Relaxed structures from a DFT study of Al on Si's site next to F on O's site in Si2N2O (Cmc21)

They can include metastable forms, forms that only their symmetry keeps from distorting, and reference structures, such as a clean host or a free molecule. Many lattices were held, and may come from another functional. Learned potentials proposed many of the starting structures, and made any amorphous part.

A supercell with the defect (1 Al, 1 F, 64 N, 31 O and 63 Si atoms, charge -1, net moment 1 μB), relaxed in HSE06:
160
Lattice="4.4423 8.2515 -9.7118 -4.4423 -8.2515 -9.7118 -13.327 -2.7505 0" pbc="T T T"
N -1.997 -0.68 -18.648
Si -11.772 -3.574 -17.015
Si -10.458 -0.816 -17
Si -7.323 -0.827 -16.991
Si -1.582 -0.83 -16.994
O -13.344 -3.896 -16.706
O -8.884 -1.142 -16.704
N -11.385 -2.066 -16.24
N -6.388 -2.069 -16.243
N -2.508 -2.073 -16.235
N -6.93 0.68 -16.241
N -1.949 0.677 -16.228
Si -10.459 -4.675 -14.575
Si -7.311 -4.678 -14.562
Si -11.751 -1.924 -14.573
Si -6.016 -1.925 -14.569
Si -2.869 -1.927 -14.563
Si -10.458 0.832 -14.557
Si -7.309 0.826 -14.569
Si -1.57 0.825 -14.562
O -8.884 -4.36 -14.329
O -4.444 -1.607 -14.322
O -8.881 1.146 -14.315
O 0.002 1.143 -14.313
N -10.821 -6.184 -13.812
N -11.371 -3.43 -13.81
N -6.396 -3.43 -13.812
N -2.484 -3.43 -13.812
N -10.838 -0.678 -13.806
N -6.939 -0.684 -13.814
N -1.951 -0.68 -13.806
N -6.381 2.062 -13.818
N -2.49 2.072 -13.808
Si -10.437 -6.335 -12.142
Si -7.282 -6.342 -12.125
Si -11.744 -3.582 -12.14
Si -6.013 -3.578 -12.141
Si -2.855 -3.581 -12.136
Si -10.463 -0.825 -12.139
Si -7.314 -0.827 -12.142
Si -1.568 -0.826 -12.137
Si -6.018 1.93 -12.138
Si -2.874 1.923 -12.139
Si -1.588 4.673 -12.137
Si 1.563 4.678 -12.134
O -8.864 -6.654 -11.898
O -13.319 -3.895 -11.9
O -4.437 -3.865 -11.921
O -8.889 -1.142 -11.9
O -4.444 1.592 -11.905
O -0.013 4.353 -11.901
N -15.27 -7.571 -11.386
N -11.362 -7.576 -11.389
N -10.816 -4.824 -11.387
N -6.925 -4.824 -11.383
N -11.376 -2.073 -11.382
N -6.4 -2.072 -11.385
N -2.486 -2.066 -11.382
N -10.844 0.68 -11.382
N -6.938 0.678 -11.388
N -1.943 0.685 -11.383
N -6.397 3.431 -11.396
N -2.512 3.432 -11.382
N 1.931 6.184 -11.379
F -4.451 -6.171 -10.01
Al -16.359 -10.072 -9.754
Si -14.892 -7.421 -9.702
Si -11.757 -7.417 -9.721
Si -5.894 -7.418 -9.694
Si -10.439 -4.68 -9.714
Si -7.283 -4.69 -9.707
Si -11.751 -1.926 -9.712
Si -6.016 -1.922 -9.715
Si -2.867 -1.916 -9.712
Si -10.464 0.831 -9.712
Si -7.312 0.83 -9.715
Si -1.576 0.838 -9.71
Si -6.073 3.611 -9.708
Si -2.909 3.583 -9.711
Si -1.603 6.327 -9.713
Si 1.552 6.335 -9.707
O -13.315 -7.045 -9.506
O -8.863 -4.376 -9.469
O -4.444 -1.592 -9.485
O -8.889 1.143 -9.478
O 0.002 1.144 -9.47
O -4.478 3.9 -9.473
O -0.029 6.632 -9.477
N -11.405 -8.929 -8.956
N -10.815 -6.189 -8.965
N -11.365 -3.435 -8.963
N -6.384 -3.427 -8.955
N -2.481 -3.406 -8.951
N -10.832 -0.681 -8.96
N -6.941 -0.682 -8.96
N -1.955 -0.666 -8.953
N -6.389 2.064 -8.965
N -2.502 2.079 -8.956
N -7.026 4.797 -8.958
N -1.98 4.823 -8.954
N 1.933 4.818 -8.961
N -15.251 -8.876 -8.917
N -6.891 -6.19 -8.947
Si -10.447 -6.336 -7.294
Si -7.297 -6.336 -7.289
Si -11.747 -3.581 -7.291
Si -6.009 -3.579 -7.286
Si -2.857 -3.578 -7.284
Si -10.459 -0.825 -7.288
Si -7.309 -0.826 -7.287
Si -1.573 -0.824 -7.284
Si -6.021 1.933 -7.295
Si -2.873 1.924 -7.283
Si -1.584 4.673 -7.288
Si 1.565 4.676 -7.288
O -8.874 -6.65 -7.053
O -13.324 -3.895 -7.059
O -0.01 4.348 -7.057
O -4.435 -3.89 -7.044
O -8.884 -1.141 -7.047
O -4.446 1.609 -7.044
N -15.274 -7.56 -6.505
N -10.825 -4.829 -6.546
N -6.927 -4.825 -6.529
N -11.377 -2.071 -6.541
N -6.393 -2.073 -6.529
N -2.491 -2.065 -6.523
N -10.833 0.687 -6.54
N -6.928 0.678 -6.532
N -1.949 0.683 -6.527
N -6.402 3.431 -6.527
N -2.496 3.429 -6.524
Si -10.458 -4.684 -4.872
Si -7.31 -4.677 -4.86
Si -11.744 -1.927 -4.861
Si -6.019 -1.924 -4.857
Si -2.868 -1.919 -4.852
Si -10.449 0.832 -4.867
Si -7.304 0.831 -4.862
Si -1.567 0.828 -4.853
O -8.884 -4.362 -4.63
O -4.446 -1.608 -4.617
O 0.006 1.147 -4.632
O -8.876 1.165 -4.635
N -11.394 -3.455 -4.144
N -6.398 -3.43 -4.1
N -2.494 -3.424 -4.089
N -10.812 -0.676 -4.132
N -6.938 -0.678 -4.105
N -1.957 -0.674 -4.095
N -2.483 2.071 -4.093
Si -11.758 -3.574 -2.457
Si -10.481 -0.84 -2.441
Si -7.324 -0.825 -2.434
Si -1.566 -0.836 -2.422
O -13.33 -3.956 -2.228
O -8.893 -1.131 -2.201
N -11.424 -2.069 -1.784
N -6.411 -2.073 -1.674
N -1.915 0.669 -1.659
